| Formula | Space group | Case | Method | Result |
|---|---|---|---|---|
| monoclinic AgHfNbO5 | C2/c | - | BLYP | ΔH_f -2.67 eV per atom |
| Ta3Mn3Ir3Al2Tl | Imm2 | - | HISS | calculated energy gap 1.36 eV |
| cubic Zn6ZrO8 | Fm-3m | - | vdW-DF2 | elastic stiffness coefficient c44 52.48 GPa; ν_H 0.368; polycrystalline P-wave velocity 5.330 km/s; transverse acoustic velocity v_T in polycrystalline form 2.434 km/s; Θ_D (elastic) 357.3 K |
| rhombohedral AgCu | R-3m | cell parameters taken from PtCu | r²SCAN | density of electronic states g(E) within roughly 0.2 eV on either side of the Fermi level 0.262 states/eV per atom; mean Fermi speed 12.98 10⁵ m/s; isotropically averaged Drude plasma energy 9.316 eV; in-plane Drude plasma frequency 9.401 eV; Drude plasma energy ħω_p along the c axis 9.143 eV; ⟨ρλ⟩ (orientational average) 7.465 10⁻¹⁶ Ω m² |